Calculated properties

At the HSE06 hybrid DFT level, CuSi2N3 (space group No. 36) shows a calculated energy gap of 3.48 eV.